{"compound": "Cu3Sn4O12", "space_group": "Im-3, No. 204", "method": "DFT-r2SCAN", "sizes of spin moments (with spin-orbit coupling, Cu) [μB]": 0.24, "net spin moment (with spin-orbit coupling) [μB per formula unit]": 1.00}
{"compound": "ThCoAs", "space_group": "P-3m1, No. 164", "method": "DFT-r2SCAN", "sizes of spin moments (with spin-orbit coupling, Co) [μB]": 0.48}
{"compound": "TlNpVO6", "space_group": "C2, No. 5", "method": "r2SCAN+U", "sizes of spin moments (with spin-orbit coupling, Np) [μB]": 0.75, "net spin moment (with spin-orbit coupling) [μB per formula unit]": 0.93}
{"compound": "CaFeIrSi2", "space_group": "I-4m2, No. 119", "method": "DFT-r2SCAN", "sizes of spin moments (with spin-orbit coupling, Fe) [μB]": 2.13}
{"compound": "Na2Ag2PaTe4", "space_group": "C2/m, No. 12", "method": "r2SCAN+rVV10", "sizes of spin moments (with spin-orbit coupling, Pa) [μB]": 0.97}
{"compound": "Na3CeU2Se6", "space_group": "C2/m", "method": "r2SCAN+rVV10", "sizes of spin moments (with spin-orbit coupling, Ce) [μB]": 1.09, "sizes of spin moments (with spin-orbit coupling, U) [μB]": 2.50, "net spin moment (with spin-orbit coupling) [μB per formula unit]": 6.77}
{"compound": "Ta5Nb4V", "space_group": "P4/mmm, No. 123", "method": "DFT-r2SCAN", "sizes of spin moments (with spin-orbit coupling, V) [μB]": 1.57}
{"compound": "KSnVSe4", "space_group": "Pm", "method": "r2SCAN+rVV10", "sizes of spin moments (with spin-orbit coupling, V) [μB]": 1.75}
{"compound": "SrPaF6", "space_group": "Fm-3m", "method": "DFT-r2SCAN", "sizes of spin moments (with spin-orbit coupling, Pa) [μB]": 0.75, "net spin moment (with spin-orbit coupling) [μB per formula unit]": 0.95}
{"compound": "TaWTeSe3", "space_group": "Pm, No. 6", "method": "r2SCAN+rVV10", "sizes of spin moments (with spin-orbit coupling, W) [μB]": 0.17}
{"compound": "SrCaPu2Te4", "space_group": "P2/m", "method": "r2SCAN+rVV10", "sizes of spin moments (with spin-orbit coupling, Pu) [μB]": 5.19}
{"compound": "KBiCuCl6", "space_group": "C2, No. 5", "method": "r2SCAN+rVV10", "sizes of spin moments (with spin-orbit coupling, Cu) [μB]": 0.60, "net spin moment (with spin-orbit coupling) [μB per formula unit]": 1.00}
{"compound": "Pb2ZnNiO6", "space_group": "R3, No. 146", "method": "r2SCAN+U", "sizes of spin moments (with spin-orbit coupling, Ni) [μB]": 1.68}
{"compound": "RbAgPuS3", "space_group": "Cmcm, No. 63", "method": "r2SCAN+rVV10", "sizes of spin moments (with spin-orbit coupling, Pu) [μB]": 3.90}
{"compound": "Na2ScPuO6", "space_group": "R-3", "method": "r2SCAN+U", "sizes of spin moments (with spin-orbit coupling, Pu) [μB]": 1.12}
{"compound": "ScUCl6", "space_group": "C2/m", "method": "r2SCAN+rVV10", "sizes of spin moments (with spin-orbit coupling, U) [μB]": 2.53}